Relaxed structures from a DFT study of P on S's site at the Zn core of the 30° Shockley partial in ZnS (F-43m)

They can include metastable forms and reference structures, such as a clean host or a free molecule. Learned potentials proposed many of the starting structures, and made any amorphous part.

The defect in the dipole's cell (PS287Zn288, net moment 1 μB), relaxed in r2SCAN:
576
Lattice="20.4859 -18.6917 0.9476 19.2474 18.6917 -1.1336 0 0 15.2456" pbc="T T T"
Zn 12.67 9.679 -0.464
Zn 25.898 9.757 -0.522
S 12.696 12.025 -0.461
S 25.891 12.071 -0.484
S 21.55 5.834 -0.361
Zn 17.107 6.581 -0.366
Zn 23.733 6.634 -0.419
S 17.097 8.92 -0.401
S 23.709 8.956 -0.439
Zn 19.297 9.71 -0.395
S 19.313 12.045 -0.378
Zn 14.907 12.805 -0.393
Zn 21.514 12.843 -0.404
Zn 21.615 3.506 -0.275
S 21.555 15.175 -0.341
Zn 17.173 15.938 -0.306
S 17.452 -0.404 -0.06
S 24.01 -0.397 -0.065
Zn 13.031 0.356 -0.06
Zn 19.619 0.387 -0.085
Zn 26.143 0.446 -0.103
S 22.007 -3.5 0.095
Zn 17.569 -2.732 0.104
Zn 24.203 -2.734 0.11
S 15.394 -3.523 0.191
S 28.754 -3.43 0.207
Zn 15.447 -5.844 0.262
Zn 28.743 -5.807 0.294
S 11.006 -0.559 0.313
S 13.27 -6.663 0.39
Zn 11.036 -2.809 0.429
Zn 31.007 -2.757 0.516
Zn 8.848 -5.861 0.558
S 8.835 -3.553 0.636
S 35.443 -3.544 0.619
Zn 4.512 -2.711 0.743
S 31.201 -0.395 0.814
S 37.779 -0.412 0.754
Zn 9.02 0.386 0.846
Zn 35.597 0.376 0.782
S 4.6 -0.375 0.854
Zn 2.428 0.412 0.91
S 35.751 2.708 0.98
Zn 4.825 3.527 1.079
Zn 31.473 3.586 1.099
S 9.302 2.708 1.166
S 31.444 5.889 1.186
Zn 7.112 6.62 1.227
Zn 29.271 0.612 1.307
S 29.254 2.865 1.357
Zn 11.564 3.386 1.425
S 11.556 5.762 1.397
Zn 27.018 6.688 1.368
S 13.777 8.898 1.449
S 27.007 8.994 1.376
Zn 24.806 12.865 1.433
S 18.238 5.821 1.548
S 24.847 5.862 1.488
Zn 13.766 6.547 1.487
Zn 20.43 6.608 1.542
S 20.409 8.939 1.511
Zn 15.982 9.685 1.501
Zn 22.603 9.736 1.472
S 16.008 12.028 1.513
S 22.608 12.064 1.495
Zn 18.214 12.818 1.532
S 16.116 2.702 1.598
S 22.731 2.722 1.643
Zn 18.303 3.487 1.632
Zn 24.885 3.545 1.567
S 18.265 15.156 1.593
Zn 20.473 15.961 1.575
S 20.731 -0.399 1.838
S 27.323 -0.377 1.829
Zn 16.334 0.373 1.833
Zn 22.896 0.398 1.823
S 14.182 -0.419 1.884
S 23.087 -15.944 2.017
S 18.69 -3.509 2.016
S 25.36 -3.481 2.036
Zn 20.876 -2.73 1.989
Zn 18.703 -15.179 2.055
S 18.766 -12.845 2.129
S 25.374 -12.823 2.105
Zn 20.969 -12.053 2.097
S 20.989 -9.716 2.121
Zn 23.194 -8.938 2.12
S 23.189 -6.596 2.089
Zn 18.749 -5.838 2.097
Zn 25.395 -5.832 2.121
Zn 14.274 -2.739 2.095
Zn 27.575 -2.741 2.075
Zn 14.408 -12.056 2.214
S 27.621 -9.719 2.179
Zn 16.586 -8.947 2.174
S 16.559 -6.623 2.164
S 29.851 -6.602 2.221
S 14.393 -9.741 2.263
Zn 29.839 -8.967 2.27
Zn 12.163 -5.898 2.306
S 12.133 -3.602 2.314
Zn 9.968 -8.946 2.397
S 9.952 -6.638 2.448
Zn 32.079 -5.876 2.38
S 32.116 -3.522 2.44
Zn 34.353 -2.77 2.528
S 5.585 -3.503 2.636
Zn 7.795 -2.708 2.562
S 7.857 -0.382 2.707
S 34.497 -0.424 2.694
Zn 32.359 0.421 2.713
Zn 38.884 0.391 2.664
S 1.331 -0.391 2.808
Zn 5.706 0.417 2.767
Zn 34.696 3.513 2.894
S 32.486 2.735 3.001
S 5.927 2.752 2.984
Zn 8.177 3.484 3.06
S 8.214 5.836 3.139
Zn 30.348 6.667 3.104
S 10.455 8.925 3.242
Zn 28.128 3.626 3.274
S 28.14 5.919 3.258
Zn 10.445 6.562 3.284
Zn 12.67 9.684 3.345
Zn 25.897 9.757 3.292
S 12.694 12.035 3.345
S 25.89 12.071 3.329
S 12.754 2.669 3.376
S 14.906 5.798 3.405
Zn 17.107 6.581 3.446
Zn 23.73 6.636 3.396
S 17.097 8.92 3.411
S 23.707 8.958 3.374
Zn 19.297 9.71 3.417
S 19.313 12.045 3.434
Zn 14.91 12.802 3.419
Zn 21.514 12.843 3.408
S 26.008 2.747 3.476
Zn 14.955 3.455 3.478
Zn 21.614 3.508 3.54
S 21.548 5.835 3.452
S 21.555 15.175 3.472
Zn 17.179 15.936 3.507
S 19.437 2.715 3.553
S 24.028 -0.397 3.741
Zn 19.618 0.388 3.73
Zn 26.165 0.439 3.71
S 17.452 -0.404 3.753
Zn 13.03 0.356 3.752
Zn 21.995 -15.165 3.927
S 22.01 -3.498 3.905
Zn 17.568 -2.732 3.915
Zn 24.207 -2.735 3.924
S 19.786 -15.964 3.953
S 22.064 -12.828 3.999
Zn 17.68 -12.059 4.041
Zn 24.276 -12.048 4.01
S 24.305 -9.704 4.029
Zn 19.884 -8.944 4.028
S 19.866 -6.61 4.004
S 26.527 -6.582 4.039
Zn 22.063 -5.836 3.989
S 15.394 -3.523 4.002
S 28.753 -3.438 4.025
S 15.48 -12.854 4.111
S 17.685 -9.729 4.074
Zn 26.518 -8.937 4.077
Zn 15.446 -5.845 4.073
Zn 28.743 -5.817 4.111
S 11.005 -0.559 4.129
Zn 13.289 -8.973 4.178
S 13.269 -6.664 4.201
Zn 11.036 -2.81 4.241
S 11.078 -9.717 4.289
Zn 31 -2.771 4.343
Zn 8.848 -5.861 4.369
S 8.834 -3.553 4.448
S 35.446 -3.546 4.434
Zn 4.512 -2.71 4.555
S 31.19 -0.4 4.603
S 37.787 -0.414 4.564
Zn 35.614 0.38 4.605
S 4.601 -0.374 4.665
Zn 2.43 0.412 4.721
Zn 9.019 0.386 4.658
S 35.753 2.711 4.792
Zn 4.825 3.527 4.89
Zn 31.474 3.594 4.924
S 9.301 2.708 4.977
S 31.445 5.893 4.997
Zn 7.112 6.619 5.039
Zn 29.271 0.617 5.149
S 29.258 2.866 5.173
Zn 11.564 3.386 5.236
S 11.556 5.762 5.207
Zn 27.024 6.675 5.177
S 27.009 8.984 5.185
Zn 24.805 12.866 5.244
S 24.85 5.855 5.297
Zn 13.765 6.547 5.297
S 13.776 8.899 5.257
S 20.408 8.94 5.323
Zn 15.982 9.685 5.313
Zn 22.601 9.738 5.284
S 16.007 12.028 5.326
S 22.608 12.065 5.308
Zn 18.214 12.818 5.344
S 16.114 2.702 5.409
Zn 18.301 3.487 5.443
Zn 24.895 3.538 5.38
S 18.236 5.821 5.359
Zn 20.428 6.609 5.354
S 18.265 15.155 5.407
Zn 20.473 15.96 5.387
S 22.737 2.72 5.453
S 20.74 -0.397 5.647
S 27.328 -0.384 5.643
Zn 16.333 0.374 5.645
Zn 22.909 0.396 5.634
S 14.181 -0.42 5.695
S 23.087 -15.943 5.828
S 18.692 -3.507 5.827
S 25.361 -3.482 5.848
Zn 20.877 -2.729 5.8
Zn 18.708 -15.177 5.866
S 18.766 -12.844 5.94
S 25.374 -12.823 5.916
Zn 20.97 -12.053 5.908
S 20.989 -9.716 5.932
Zn 23.194 -8.938 5.932
S 23.189 -6.596 5.901
Zn 18.75 -5.837 5.908
Zn 25.395 -5.833 5.936
Zn 14.274 -2.74 5.907
Zn 27.577 -2.75 5.903
Zn 14.41 -12.052 6.028
S 27.621 -9.72 5.99
Zn 16.587 -8.945 5.986
S 16.56 -6.621 5.975
S 29.851 -6.606 6.036
S 14.393 -9.739 6.074
Zn 29.839 -8.97 6.083
Zn 12.162 -5.899 6.117
S 12.133 -3.603 6.125
Zn 9.967 -8.947 6.208
Zn 32.079 -5.879 6.195
S 9.951 -6.639 6.259
S 32.116 -3.525 6.251
Zn 34.352 -2.769 6.343
S 5.584 -3.502 6.448
Zn 7.795 -2.708 6.374
S 7.856 -0.382 6.519
S 34.498 -0.422 6.496
Zn 32.361 0.427 6.53
Zn 38.889 0.392 6.478
S 1.334 -0.392 6.619
Zn 5.705 0.416 6.579
Zn 34.699 3.517 6.711
S 32.489 2.739 6.813
S 5.926 2.751 6.796
Zn 8.176 3.482 6.872
S 8.213 5.834 6.95
Zn 30.347 6.669 6.919
Zn 28.137 3.614 7.107
S 28.142 5.911 7.07
Zn 10.445 6.558 7.096
S 10.455 8.92 7.054
Zn 25.897 9.756 7.098
S 25.89 12.07 7.138
S 12.753 2.669 7.187
S 14.905 5.799 7.216
Zn 23.73 6.634 7.204
S 17.096 8.921 7.223
S 23.708 8.956 7.183
Zn 12.669 9.68 7.155
Zn 19.296 9.71 7.23
S 12.693 12.027 7.154
S 19.312 12.045 7.247
Zn 14.905 12.806 7.232
Zn 21.512 12.844 7.221
S 26.013 2.741 7.289
Zn 14.954 3.456 7.29
Zn 21.614 3.507 7.348
S 21.548 5.834 7.261
Zn 17.105 6.582 7.258
S 21.554 15.176 7.284
Zn 17.172 15.937 7.319
S 19.437 2.715 7.362
Zn 19.619 0.388 7.537
Zn 26.183 0.433 7.54
S 17.453 -0.404 7.562
S 24.038 -0.397 7.553
Zn 13.03 0.356 7.563
Zn 21.996 -15.165 7.739
S 22.009 -3.498 7.716
Zn 17.569 -2.731 7.726
Zn 24.206 -2.735 7.738
S 19.788 -15.964 7.764
S 22.065 -12.828 7.81
Zn 24.277 -12.049 7.822
S 24.304 -9.705 7.84
Zn 19.884 -8.943 7.84
S 19.866 -6.61 7.815
Zn 22.063 -5.836 7.801
S 15.394 -3.523 7.813
S 28.755 -3.442 7.842
S 15.481 -12.851 7.923
Zn 17.682 -12.057 7.855
S 17.686 -9.728 7.886
Zn 26.518 -8.939 7.89
S 26.526 -6.585 7.851
Zn 15.447 -5.844 7.884
Zn 28.743 -5.818 7.929
S 11.005 -0.56 7.937
Zn 13.289 -8.972 7.991
S 13.27 -6.663 8.012
S 11.077 -9.715 8.1
Zn 11.036 -2.81 8.052
Zn 8.848 -5.861 8.18
S 35.44 -3.544 8.248
Zn 31.007 -2.764 8.167
S 8.834 -3.554 8.259
Zn 4.511 -2.71 8.367
S 31.208 -0.408 8.38
S 37.789 -0.414 8.371
Zn 35.614 0.381 8.42
S 4.6 -0.375 8.477
Zn 2.427 0.411 8.536
Zn 9.019 0.385 8.47
S 35.758 2.714 8.603
Zn 4.824 3.524 8.702
Zn 31.474 3.597 8.747
S 9.301 2.707 8.789
S 31.444 5.899 8.807
Zn 7.11 6.615 8.85
S 29.265 2.855 9.002
Zn 11.564 3.385 9.047
S 11.556 5.761 9.019
Zn 27.02 6.683 8.981
S 27.008 8.99 8.993
Zn 29.331 0.594 9.08
S 24.849 5.856 9.105
Zn 13.764 6.547 9.109
S 13.775 8.899 9.07
S 20.409 8.939 9.134
Zn 15.98 9.687 9.125
Zn 22.603 9.736 9.094
S 16.005 12.029 9.138
S 22.608 12.063 9.118
Zn 24.806 12.865 9.055
S 16.115 2.702 9.22
Zn 24.891 3.538 9.187
S 18.237 5.821 9.17
Zn 20.429 6.608 9.165
Zn 18.211 12.819 9.156
S 18.261 15.156 9.219
Zn 20.469 15.961 9.199
S 22.733 2.72 9.26
Zn 18.303 3.487 9.254
Zn 22.902 0.395 9.437
S 14.182 -0.419 9.506
S 20.735 -0.399 9.455
S 27.34 -0.386 9.468
Zn 16.334 0.374 9.455
S 23.086 -15.945 9.641
S 18.691 -3.508 9.638
Zn 20.877 -2.73 9.611
Zn 18.71 -15.176 9.678
S 25.373 -12.826 9.728
Zn 20.971 -12.053 9.72
S 20.989 -9.716 9.743
Zn 23.193 -8.939 9.743
S 23.186 -6.598 9.712
Zn 18.75 -5.837 9.72
Zn 25.393 -5.834 9.747
S 25.356 -3.484 9.659
Zn 27.577 -2.755 9.725
Zn 14.274 -2.739 9.718
S 18.768 -12.843 9.752
Zn 14.41 -12.051 9.843
S 27.618 -9.726 9.802
Zn 16.587 -8.944 9.798
S 16.56 -6.621 9.786
S 29.848 -6.618 9.848
S 14.394 -9.737 9.886
Zn 29.837 -8.976 9.895
Zn 12.163 -5.898 9.929
S 12.133 -3.602 9.937
Zn 9.968 -8.947 10.021
Zn 32.075 -5.882 10.004
S 9.952 -6.639 10.071
S 32.107 -3.548 10.066
Zn 34.326 -2.758 10.155
Zn 7.795 -2.709 10.185
S 5.585 -3.504 10.259
S 7.856 -0.382 10.331
S 34.501 -0.416 10.295
Zn 38.879 0.389 10.293
S 1.328 -0.392 10.433
Zn 5.705 0.415 10.391
Zn 32.34 0.419 10.413
Zn 34.702 3.525 10.523
S 5.926 2.75 10.608
S 32.507 2.763 10.619
Zn 8.176 3.482 10.684
Zn 30.349 6.668 10.734
S 8.213 5.833 10.762
Zn 28.126 3.643 10.91
S 28.135 5.935 10.875
Zn 10.444 6.558 10.908
S 10.454 8.919 10.867
Zn 25.898 9.756 10.91
S 25.891 12.07 10.949
S 12.754 2.669 10.999
S 14.905 5.799 11.027
Zn 23.733 6.633 11.014
S 17.096 8.92 11.034
S 23.709 8.956 10.994
Zn 12.668 9.681 10.968
Zn 19.297 9.71 11.04
S 12.692 12.026 10.969
Zn 14.901 12.81 11.042
Zn 21.513 12.843 11.031
S 26.005 2.746 11.093
Zn 14.955 3.456 11.101
S 21.55 5.833 11.072
Zn 17.106 6.581 11.069
S 19.312 12.045 11.057
S 21.554 15.175 11.095
Zn 17.165 15.939 11.13
S 19.438 2.714 11.173
Zn 21.615 3.505 11.158
Zn 19.619 0.387 11.348
Zn 26.159 0.433 11.341
S 17.453 -0.404 11.373
S 24.018 -0.399 11.358
Zn 13.03 0.356 11.375
S 22.007 -3.499 11.528
Zn 17.569 -2.731 11.538
Zn 24.204 -2.735 11.549
S 19.785 -15.966 11.578
Zn 21.992 -15.168 11.551
S 22.062 -12.831 11.622
Zn 24.274 -12.053 11.634
S 19.866 -6.609 11.627
Zn 22.063 -5.836 11.613
S 15.394 -3.522 11.625
S 28.736 -3.475 11.65
S 15.489 -12.842 11.736
Zn 17.686 -12.053 11.666
S 17.688 -9.725 11.698
S 24.299 -9.71 11.652
Zn 19.886 -8.942 11.652
Zn 26.512 -8.946 11.7
S 26.516 -6.597 11.662
Zn 15.447 -5.844 11.696
Zn 28.732 -5.828 11.736
Zn 13.29 -8.971 11.803
S 13.27 -6.662 11.824
S 11.006 -0.559 11.75
S 11.079 -9.715 11.913
Zn 11.036 -2.81 11.863
Zn 8.848 -5.861 11.992
Zn 30.984 -2.689 11.965
S 8.835 -3.554 12.07
S 35.435 -3.541 12.056
Zn 4.511 -2.711 12.178
P 31.129 -0.405 12.168
S 37.775 -0.412 12.189
Zn 35.587 0.365 12.234
S 4.599 -0.375 12.289
Zn 2.426 0.411 12.346
Zn 9.02 0.385 12.281
S 35.752 2.704 12.417
Zn 4.824 3.525 12.514
S 9.302 2.707 12.601
Zn 31.461 3.575 12.551
S 31.444 5.889 12.621
Zn 29.242 0.632 12.688
Zn 7.11 6.616 12.662
S 29.228 2.904 12.806
S 11.556 5.761 12.831
Zn 27.022 6.684 12.797
S 27.008 8.992 12.807
Zn 11.564 3.385 12.859
S 24.85 5.858 12.918
Zn 13.765 6.547 12.921
S 13.775 8.898 12.882
S 20.409 8.939 12.945
Zn 15.98 9.686 12.935
Zn 22.603 9.736 12.905
S 16.005 12.029 12.947
S 22.609 12.063 12.929
Zn 24.806 12.865 12.866
S 16.116 2.702 13.031
Zn 24.892 3.539 12.995
S 18.238 5.82 12.981
Zn 20.43 6.607 12.975
Zn 18.211 12.819 12.966
S 18.262 15.156 13.027
Zn 20.47 15.96 13.009
S 22.734 2.72 13.073
Zn 18.303 3.486 13.065
S 14.182 -0.419 13.318
S 20.733 -0.399 13.268
S 27.288 -0.361 13.278
Zn 16.334 0.374 13.267
Zn 22.9 0.395 13.25
S 18.69 -3.508 13.45
Zn 20.876 -2.73 13.423
S 23.086 -15.945 13.452
Zn 18.701 -15.181 13.492
S 25.373 -12.825 13.539
Zn 20.969 -12.054 13.532
S 23.187 -6.598 13.524
Zn 18.749 -5.838 13.532
S 25.356 -3.482 13.471
Zn 14.274 -2.739 13.53
Zn 27.573 -2.718 13.499
S 18.767 -12.846 13.564
S 20.989 -9.717 13.556
S 27.619 -9.725 13.614
Zn 16.586 -8.946 13.609
Zn 23.193 -8.939 13.555
S 16.559 -6.621 13.598
Zn 25.393 -5.83 13.555
Zn 14.405 -12.054 13.652
S 14.394 -9.739 13.698
Zn 29.837 -8.973 13.707
S 29.849 -6.615 13.659
Zn 12.163 -5.898 13.74
S 12.134 -3.602 13.748
Zn 9.969 -8.947 13.832
Zn 32.078 -5.881 13.82
S 9.952 -6.638 13.883
S 32.115 -3.548 13.877
Zn 34.331 -2.757 13.965
Zn 7.795 -2.709 13.997
Zn 32.274 0.391 14.03
S 5.585 -3.504 14.07
S 7.856 -0.382 14.142
S 34.471 -0.416 14.133
Zn 38.879 0.389 14.1
S 1.328 -0.392 14.244
Zn 5.705 0.416 14.202
Zn 34.68 3.506 14.329
S 32.485 2.721 14.439
S 5.926 2.751 14.419
Zn 8.177 3.483 14.495
Zn 30.349 6.667 14.538
S 8.214 5.834 14.574
Zn 28.117 3.645 14.713
S 28.134 5.938 14.7
Zn 10.445 6.559 14.72
S 10.455 8.92 14.679
S 12.754 2.669 14.811
S 14.906 5.799 14.839
S 25.998 2.757 14.915
Zn 14.956 3.456 14.913
S 19.438 2.714 14.986
S 19.786 -15.966 15.389
Zn 21.993 -15.166 15.362
S 22.064 -12.829 15.433
Zn 24.276 -12.048 15.445
S 19.865 -6.611 15.439
Zn 22.062 -5.837 15.423
S 15.481 -12.857 15.545
Zn 17.678 -12.061 15.476
S 17.685 -9.73 15.509
S 24.305 -9.704 15.463
Zn 19.883 -8.945 15.462
Zn 26.518 -8.936 15.51
S 26.528 -6.581 15.472
Zn 13.289 -8.971 15.613
S 11.078 -9.715 15.724
